Simulation summary

the reaction CH3CH2I* → C2H5* + I* on Rh(111) precovered with 6.0 Cl per nm², 1.01 nm² cell by harmonic transition-state theory on optB88-vdW//rev-vdW-DF2 (remark: the same calculation in rev-vdW-DF2 missed its lab check on clean surfaces' barriers; any barrier to entering the layer is left out) → log10(sr) at 300 °C, with sr the reactive sticking coefficient without blocking by the layer -2.5
HCOOH* → CHOH* + O* on Mo(321) precovered with 6.3 Br/nm², in-plane cell area 1.11 nm² by harmonic transition-state theory on optB88-vdW//rev-vdW-DF2 (remark: the same calculation in rev-vdW-DF2 missed its lab check on clean surfaces' barriers; any barrier to entering the layer is left out) → log10(sr) at 300 °C, with sr the reactive sticking coefficient without blocking by the layer -0.5
CH3OH* decomposition to CH3O* and H* on the (0001) face of ruthenium carrying 2.5 acetylacetonate groups per square nanometer, 1.59 nm² cell, acac: acetylacetonate by harmonic transition-state theory on RPBE//rev-vdW-DF2 (remark: any barrier to entering the layer is left out) → log10(sr) at 300 °C, with sr the reactive sticking coefficient without blocking by the layer -16.9
N2H4* → NH2NH* + H* on Ir(111) precovered with 7.8 Cl/nm², in-plane cell area 1.03 nm² by harmonic transition-state theory on optB88-vdW//rev-vdW-DF2 (remark: the same calculation in rev-vdW-DF2 missed its lab check on clean surfaces' barriers; the barrier may be too high, as the path starts above the reactants' lowest state; the layer rearranges into a higher form than its reference, and a lower one may exist; the search may have missed a lower arrangement of the layer; any barrier to entering the layer is left out) → log10(sr) at 300 °C, with sr the reactive sticking coefficient without blocking by the layer -0.1